Calculations on C5H5NICl [P21/m] with r²SCAN+rVV10 yield a theoretical direct band gap with SOC of 2.20 eV.
Calculations on Sr2Ir4ZnSb3 [P-4m2] with r2SCAN yield a CIELAB lightness of 78, an a* value of -1, a CIE 1976 b* coordinate of 8 and a C*ab of 8.
Calculations on BiInWO6 [P-31c] with r2SCAN yield a pressure derivative of the band gap of -39.9 meV/GPa, a theoretical volume deformation potential of the band gap aV of 5.12 eV, a theoretical aV (lowest direct gap) of 5.21 eV and a modulus of hydrostatic compression of 128 GPa.
Calculations on CsC2O2 [C2/m] with r2SCAN yield a V/N of 18.9 Å³ per atom.
With r²SCAN+rVV10, we obtain for C11H16Cl2CuN4 [P-1] an electron effective mass for density of states calculations of 17 m_e, an effective density of states in the conduction band at 300 K of 1.8e+21 per cm³, an energy offset of the next same-spin conduction band of 2.87 eV, a hole eff. mass of 25 m_e, a hole density-of-states effective mass of 14 m_e and an effective valence band density of states (300 K) of 1.3e+21 per cm³.
With r²SCAN+rVV10, we obtain for Tb7IrBr12 [R-3] an avg. Bader charge (Tb) of 1.72 e, an avg. Bader charge (Ir) of -3.16 e and an avg. Bader charge (Br) of -0.74 e.
With r2SCAN, we obtain for CaIrB [Cmce] an unscreened free-electron (Drude) plasma energy of 2.99 eV, a lowest principal unscreened plasma frequency of 1.42 eV, a lowest plasmon excitation energy of 13.18 eV, a solar absorptance of an opaque sample of 49 %, a visible light transmission (VLT) through a 10 nm film of 35 % and a width of the hyperbolic region of 0.00 eV.
With r2SCAN, we obtain for Ti4V2Zn3C3 [C2/c] a N(EF) of 0.46 per eV per atom.
Calculations on Nb14VSn [P4/mmm] with r2SCAN yield a V/N of 18.0 Å³ per atom.
With r²SCAN+rVV10, we obtain for K2TaI2Br4 [P-1] a shortest Ta–Br bond length of 2.54 Å, a shortest Ta–I bond length of 2.81 Å and a shortest K–Br bond length of 3.40 Å.
Calculations on K3Ce3MgS8 [R-3m] with r²SCAN+rVV10 yield a Mg quadrupolar coupling constant CQ (absolute value) of 0.978 MHz and a highest-frequency Mg NQR line of 0.293 MHz.
With r2SCAN, we obtain for RhCu2Zn4 [Cmmm] an average Bader volume per Rh atom of 17.7 Å^3, an average Bader volume per Cu atom of 12.9 Å^3 and an average Bader volume per Zn atom of 13.6 Å^3.
Calculations on Ti2VW [F-43m] with r2SCAN yield a real dielectric function ε1(633 nm) of -0.98 and an imaginary dielectric function ε2(633 nm) of 19.
With r²SCAN+U+rVV10, we obtain for C3H7CoNO7 [P212121] a 2p orbital population per N atom (occupied states) of 3.6, an occupied N 2p band center relative to the valence band maximum of -8.28 eV, a 1s orbital population per H atom (occupied states) of 0.6, an occupied H 1s band center relative to the valence band maximum of -6.86 eV, a 3d orbital population per Co atom (occupied states) of 7.2 and an occupied Co 3d band center relative to the valence band maximum of -2.03 eV.
With r2SCAN, we obtain for Ru2ZrSi [Cmcm] a principal EFG component Vzz at the Ru site of -8.66 ×10²¹ V/m², a (Vxx − Vyy)/Vzz at the Ru site of 0.78, a Ru quadrupolar coupling constant CQ (absolute value) of 96.4 MHz, a highest-frequency Ru NQR line of 26.4 MHz, a principal EFG component Vzz at the Zr site of 2.36 ×10²¹ V/m² and a (Vxx − Vyy)/Vzz at the Zr site of 0.81.
Calculations on Sr2TaNb4O9 [P4/mmm] with r2SCAN yield an imaginary part of the interband dielectric function at 0.5 eV of 1.1, an imaginary part of the interband dielectric function at 0.75 eV of 3.2, an imaginary part of the interband dielectric function at 1 eV of 6.2, an imaginary part of the interband dielectric function at 1.25 eV of 11, an imaginary part of the interband dielectric function at 1.5 eV of 14 and an imaginary part of the interband dielectric function at 2 eV of 7.8.